{"formula": "monoclinic ScHf₃S₆", "sg": "C2/m, no. 12", "xc": "r2SCAN+rVV10", "spin polarization of the current (negative for minority spin) [%]": 0.00, "square root of the Fermi-surface average of v_F² [10⁵ m/s]": 5.73, "smallest unscreened plasma frequency for any polarisation direction [eV]": 3.20, "ρ × λ [10⁻¹⁶ Ω m²]": 16.4, "minimum ρλ over the transport axes [10⁻¹⁶ Ω m²]": 13.4, "resistivity × electron MFP, worst axis [10⁻¹⁶ Ω m²]": 27.5}
{"formula": "orthorhombic HoCoSn", "sg": "Pnma, no. 62", "xc": "DFT (r2SCAN)", "spin polarization of the current (negative for minority spin) [%]": 0.00, "smallest unscreened plasma frequency for any polarisation direction [eV]": 1.40, "maximum plasma frequency over all directions [eV]": 1.57, "ρ × λ [10⁻¹⁶ Ω m²]": 44.9, "minimum ρλ over the transport axes [10⁻¹⁶ Ω m²]": 43.6, "resistivity × electron MFP, worst axis [10⁻¹⁶ Ω m²]": 47.1}
{"formula": "tetragonal Pt₄Zn₃Al", "sg": "I4/mmm, no. 139", "xc": "DFT (r2SCAN)", "spin polarization of the current (negative for minority spin) [%]": 0.00, "smallest unscreened plasma frequency for any polarisation direction [eV]": 5.87, "maximum plasma frequency over all directions [eV]": 8.30, "ρ × λ [10⁻¹⁶ Ω m²]": 13.1, "minimum ρλ over the transport axes [10⁻¹⁶ Ω m²]": 8.7, "resistivity × electron MFP, worst axis [10⁻¹⁶ Ω m²]": 17.6}
{"formula": "orthorhombic YSn", "sg": "Cmcm, no. 63", "xc": "DFT (r2SCAN)", "spin polarization of the current (negative for minority spin) [%]": 0.00, "smallest unscreened plasma frequency for any polarisation direction [eV]": 2.20, "maximum plasma frequency over all directions [eV]": 5.20, "ρ × λ [10⁻¹⁶ Ω m²]": 20.1, "minimum ρλ over the transport axes [10⁻¹⁶ Ω m²]": 9.8, "resistivity × electron MFP, worst axis [10⁻¹⁶ Ω m²]": 51.4}
{"formula": "YRu2Si2", "sg": "I4/mmm", "xc": "r2SCAN+rVV10", "spin polarization of the current (negative for minority spin) [%]": 0.00, "square root of the Fermi-surface average of v_F² [10⁵ m/s]": 5.88, "smallest unscreened plasma frequency for any polarisation direction [eV]": 4.28, "ρ × λ [10⁻¹⁶ Ω m²]": 13.2, "minimum ρλ over the transport axes [10⁻¹⁶ Ω m²]": 9.8, "resistivity × electron MFP, worst axis [10⁻¹⁶ Ω m²]": 16.0}
{"formula": "Ti3GeC2", "sg": "P63/mmc", "xc": "DFT (r2SCAN)", "spin polarization of the current (negative for minority spin) [%]": 0.00, "smallest unscreened plasma frequency for any polarisation direction [eV]": 4.10, "maximum plasma frequency over all directions [eV]": 4.38, "ρ × λ [10⁻¹⁶ Ω m²]": 15.5, "minimum ρλ over the transport axes [10⁻¹⁶ Ω m²]": 14.8, "resistivity × electron MFP, worst axis [10⁻¹⁶ Ω m²]": 17.0}
{"formula": "monoclinic MgHf₃S₆", "sg": "C2/m, no. 12", "xc": "r2SCAN+rVV10", "spin polarization of the current (negative for minority spin) [%]": 0.00, "square root of the Fermi-surface average of v_F² [10⁵ m/s]": 5.92, "smallest unscreened plasma frequency for any polarisation direction [eV]": 1.85, "ρ × λ [10⁻¹⁶ Ω m²]": 20.0, "minimum ρλ over the transport axes [10⁻¹⁶ Ω m²]": 14.1, "resistivity × electron MFP, worst axis [10⁻¹⁶ Ω m²]": 85.0}
{"formula": "CuAlSi", "sg": "P63/mmc", "xc": "DFT (r2SCAN)", "spin polarization of the current (negative for minority spin) [%]": 0.00, "smallest unscreened plasma frequency for any polarisation direction [eV]": 9.71, "maximum plasma frequency over all directions [eV]": 9.78, "ρ × λ [10⁻¹⁶ Ω m²]": 6.0, "minimum ρλ over the transport axes [10⁻¹⁶ Ω m²]": 5.9, "resistivity × electron MFP, worst axis [10⁻¹⁶ Ω m²]": 6.2}
{"formula": "monoclinic Rb₆PdH₂", "sg": "C2/m, no. 12", "xc": "r2SCAN+rVV10", "spin polarization of the current (negative for minority spin) [%]": 0.00, "square root of the Fermi-surface average of v_F² [10⁵ m/s]": 4.65, "smallest unscreened plasma frequency for any polarisation direction [eV]": 1.76, "ρ × λ [10⁻¹⁶ Ω m²]": 57.5, "minimum ρλ over the transport axes [10⁻¹⁶ Ω m²]": 39.0, "resistivity × electron MFP, worst axis [10⁻¹⁶ Ω m²]": 77.7}
{"formula": "orthorhombic PrPa₂Ni₃", "sg": "Cmcm, no. 63", "xc": "DFT (r2SCAN)", "spin polarization of the current (negative for minority spin) [%]": 0.00, "smallest unscreened plasma frequency for any polarisation direction [eV]": 2.67, "maximum plasma frequency over all directions [eV]": 3.04, "ρ × λ [10⁻¹⁶ Ω m²]": 15.6, "minimum ρλ over the transport axes [10⁻¹⁶ Ω m²]": 13.8, "resistivity × electron MFP, worst axis [10⁻¹⁶ Ω m²]": 18.6}
{"formula": "hexagonal YVGe₃", "sg": "P6₃/mmc, no. 194", "xc": "DFT (r2SCAN)", "spin polarization of the current (negative for minority spin) [%]": 0.00, "smallest unscreened plasma frequency for any polarisation direction [eV]": 0.62, "maximum plasma frequency over all directions [eV]": 1.00, "ρ × λ [10⁻¹⁶ Ω m²]": 134.0, "minimum ρλ over the transport axes [10⁻¹⁶ Ω m²]": 112.9, "resistivity × electron MFP, worst axis [10⁻¹⁶ Ω m²]": 214.3}
{"formula": "trigonal PbBi₃", "sg": "P3̄m1, no. 164", "xc": "r2SCAN+rVV10", "spin polarization of the current (negative for minority spin) [%]": 0.00, "square root of the Fermi-surface average of v_F² [10⁵ m/s]": 6.57, "smallest unscreened plasma frequency for any polarisation direction [eV]": 1.87, "ρ × λ [10⁻¹⁶ Ω m²]": 89.8, "minimum ρλ over the transport axes [10⁻¹⁶ Ω m²]": 84.1, "resistivity × electron MFP, worst axis [10⁻¹⁶ Ω m²]": 104.0}
{"formula": "orthorhombic SrNi₂Ge", "sg": "Pmmn, no. 59", "xc": "DFT (r2SCAN)", "spin polarization of the current (negative for minority spin) [%]": 0.00, "smallest unscreened plasma frequency for any polarisation direction [eV]": 0.99, "maximum plasma frequency over all directions [eV]": 4.59, "ρ × λ [10⁻¹⁶ Ω m²]": 20.4, "minimum ρλ over the transport axes [10⁻¹⁶ Ω m²]": 13.2, "resistivity × electron MFP, worst axis [10⁻¹⁶ Ω m²]": 185.7}
{"formula": "tetragonal GeP", "xc": "DFT (r2SCAN)", "spin polarization of the current (negative for minority spin) [%]": 0.00, "smallest unscreened plasma frequency for any polarisation direction [eV]": 3.12, "maximum plasma frequency over all directions [eV]": 9.81, "ρ × λ [10⁻¹⁶ Ω m²]": 11.2, "minimum ρλ over the transport axes [10⁻¹⁶ Ω m²]": 7.9, "resistivity × electron MFP, worst axis [10⁻¹⁶ Ω m²]": 64.7}
{"formula": "TiNb", "sg": "Cmmm", "xc": "DFT (r2SCAN)", "spin polarization of the current (negative for minority spin) [%]": 14, "smallest unscreened plasma frequency for any polarisation direction [eV]": 6.10, "maximum plasma frequency over all directions [eV]": 6.73, "ρ × λ [10⁻¹⁶ Ω m²]": 6.0, "minimum ρλ over the transport axes [10⁻¹⁶ Ω m²]": 5.7, "resistivity × electron MFP, worst axis [10⁻¹⁶ Ω m²]": 6.4}
{"formula": "monoclinic Ca₂TiNbO₆", "sg": "P2₁/c, no. 14", "xc": "DFT (r2SCAN)", "spin polarization of the current (negative for minority spin) [%]": 0.00, "smallest unscreened plasma frequency for any polarisation direction [eV]": 3.07, "maximum plasma frequency over all directions [eV]": 3.30, "ρ × λ [10⁻¹⁶ Ω m²]": 20.1, "minimum ρλ over the transport axes [10⁻¹⁶ Ω m²]": 18.8, "resistivity × electron MFP, worst axis [10⁻¹⁶ Ω m²]": 21.4}